{"formula": "L12 Pt3Pb", "sg": "Pm-3m", "xc": "r2SCAN", "theoretical band gap [eV]": 0.00}
{"formula": "FeCoRuGe", "sg": "F-43m", "case": "1 + 1 superlattice", "xc": "HISS", "volume [Å³ per atom]": 12.5}